Computed values

H interstitial in amorphous In-Sn-Zn-O (In:Sn:Zn = 3:1:2), 145-atom supercell, sample 5 by HSE06 (relaxed in HSE06) + transition-state theory with r2SCAN prefactors (remark: a learned potential made the glass; the activation energy is too high, to judge by measurements on In-Ga-Zn oxides) → activation energy of the defect's diffusivity (charge +1, 100 to 400 °C) 1.10 eV, log10 of the diffusivity's Arrhenius prefactor in cm²/s (charge +1, 100 to 400 °C) -2.8
hydrogen interstitial defect in a-In-Zn-O, In/Zn = 2/1, 168-atom supercell, sample 1 by r2SCAN + transition-state theory (remark: a learned potential made the glass; the activation energy is too high, to judge by measurements) → activation energy of the defect's diffusivity (charge +1, 100 to 400 °C) 1.03 eV, log10 of the diffusivity's Arrhenius prefactor in cm²/s (charge +1, 100 to 400 °C) -1.9
interstitial H in amorphous In-Sn oxide (In:Sn = 5:1), 155-atom sample no. 6 by HSE06 + transition-state theory with r2SCAN prefactors (remark: a learned potential made the glass; the activation energy is too high, to judge by measurements on In-Ga-Zn oxides) → activation energy of the defect's diffusivity (charge +1, 100 to 400 °C) 1.18 eV, log10 of the diffusivity's Arrhenius prefactor in cm²/s (charge +1, 100 to 400 °C) -1.1
H interstitial in amorphous In-Ga-Zn-O (In:Ga:Zn = 3:1:1), 168-atom supercell, sample 6 by r2SCAN + transition-state theory (remark: a learned potential made the glass; the activation energy is too high, to judge by measurements) → activation energy of the defect's diffusivity (charge +1, 100 to 400 °C) 1.35 eV, log10 of the diffusivity's Arrhenius prefactor in cm²/s (charge +1, 100 to 400 °C) -2.4
interstitial H in amorphous In-Si-Zn oxide (In:Si:Zn = 3:1:2), 145-atom sample no. 5 by r2SCAN + transition-state theory (remark: a learned potential made the glass; the activation energy is too high, to judge by measurements on In-Ga-Zn oxides) → activation energy of the defect's diffusivity (charge +1, 100 to 400 °C) 1.15 eV, log10 of the diffusivity's Arrhenius prefactor in cm²/s (charge +1, 100 to 400 °C) -1.4
hydrogen interstitial defect in a-Sn-Zn-O, Sn/Zn = 1/2, 154-atom supercell, sample 4 by DD-PBE0 + transition-state theory with r2SCAN prefactors (remark: a learned potential made the glass; the activation energy is too high, to judge by measurements on In-Ga-Zn oxides) → activation energy of the defect's diffusivity (charge +1, 100 to 400 °C) 0.99 eV, log10 of the diffusivity's Arrhenius prefactor in cm²/s (charge +1, 100 to 400 °C) -2.3
interstitial hydrogen in amorphous SnO2, sample average by DD-PBE0 + transition-state theory with r2SCAN prefactors (remark: a learned potential made the glass; the activation energy is too high, to judge by measurements on In-Ga-Zn oxides) → activation energy of the defect's diffusivity (charge +1, 100 to 400 °C) 1.26 eV
interstitial H in amorphous In-Ga-Mg oxide (In:Ga:Mg = 1:1:1), 154-atom sample no. 3 by r2SCAN + transition-state theory (remark: a learned potential made the glass; the activation energy is too high, to judge by measurements on In-Ga-Zn oxides) → activation energy of the defect's diffusivity (charge +1, 100 to 400 °C) 1.54 eV, log10 of the diffusivity's Arrhenius prefactor in cm²/s (charge +1, 100 to 400 °C) -1.0
interstitial H in amorphous In-Ga-Zn oxide (In:Ga:Zn = 2:2:1), 168-atom sample no. 8 by r2SCAN + transition-state theory (remark: a learned potential made the glass; the activation energy is too high, to judge by measurements) → activation energy of the defect's diffusivity (charge +1, 100 to 400 °C) 1.00 eV, log10 of the diffusivity's Arrhenius prefactor in cm²/s (charge +1, 100 to 400 °C) -1.7
interstitial H in amorphous In2O3 (in cells of 150 atoms), 150-atom supercell, sample 6 by HISS + transition-state theory with r2SCAN prefactors (remark: a learned potential made the glass; the activation energy is too high, to judge by measurements on In-Ga-Zn oxides) → activation energy of the defect's diffusivity (charge +1, 100 to 400 °C) 1.53 eV, log10 of the diffusivity's Arrhenius prefactor in cm²/s (charge +1, 100 to 400 °C) -0.8
H interstitial in amorphous In-W-Zn-O (In:W:Zn = 3:1:2), 155-atom supercell, sample 3 by r2SCAN + transition-state theory (remark: a learned potential made the glass; the activation energy is too high, to judge by measurements on In-Ga-Zn oxides) → activation energy of the defect's diffusivity (charge +1, 100 to 400 °C) 1.21 eV, log10 of the diffusivity's Arrhenius prefactor in cm²/s (charge +1, 100 to 400 °C) -1.7
H interstitial in amorphous In-Ga-Zn-O (In:Ga:Zn = 4:1:1), 174-atom supercell, sample 3 by HSE06 (relaxed in HSE06) + transition-state theory with r2SCAN prefactors (remark: a learned potential made the glass; the activation energy is too high, to judge by measurements) → activation energy of the defect's diffusivity (charge +1, 100 to 400 °C) 1.12 eV, log10 of the diffusivity's Arrhenius prefactor in cm²/s (charge +1, 100 to 400 °C) -2.2